Computed values

With DFT-PBEsol, we obtain for A15 Mo₃Pt (remark: doubtful: it includes the strain energy of another functional's geometry) a formation energy of -0.13 eV/atom.

With rev-vdW-DF2, we obtain for Ta₂PdS₆ in C2/m, no. 12 a formation energy of -1.07 eV/atom.

With SevenNet-0 (machine-learned potential), we obtain for BeMg₃Hg₃Se₇ in R3m, no. 160 a formation energy of -0.67 eV/atom.

With DFT-PBEsol, we obtain for BiFeSe₃ in R3m, no. 160 a formation energy of -0.05 eV/atom.

Calculations on NaCuO in P4/mmm, no. 123 with SevenNet-l3i5 (machine-learned potential) yield a formation energy of -0.92 eV/atom.

Calculations on WTiS₃Te in P3m1, no. 156 with rev-vdW-DF2 yield a formation energy of -0.92 eV/atom.

Experiment gives AlSb (F-43m) a formation enthalpy of -50.2 kJ/mol (zincblende, 300 K). With DFT-PBEsol, we obtain for B3 AlSb a formation energy of -0.13 eV/atom.

With DFT-r2SCAN, we obtain for Nb2S2SeTe in P3m1 (remark: doubtful: it includes the strain energy of another functional's geometry) a formation energy of -0.90 eV/atom.

With DFT-PBEsol, we obtain for LaZn3Si2 in P6/mmm a formation energy of -0.21 eV/atom.

Calculations on Ni3Cu3Sn2 in Amm2 with MACE-MPA-0 (machine-learned potential) yield a formation energy of -0.09 eV/atom.

Calculations on Re₄Se₅Te₃ in P3m1, no. 156 with DFT (LDA) (remark: doubtful: it includes the strain energy of another functional's geometry) yield a formation energy of 0.03 eV/atom.

Calculations on Zr₃CoNi₄Si₄ in Pm, no. 6 with DFT-PBEsol yield a formation energy of -0.81 eV/atom.